Computed values

Q: What does DFT-PBEsol give for Ta4Nb2Si2C7P in Cm (intermediate defect pair)?
A: The density of states within about 0.4 eV of the Fermi energy is 0.362 states/eV per atom.

Task: estimate the PBEsol+DMFT result for Ir2Co4Pt in C2.
Answer: largest long-lived d-shell local moment in the paramagnetic state 1.014 μ_B, maximum instantaneous local moment of a d shell 1.712 μ_B and quasiparticle mass enhancement 1/Z 2.062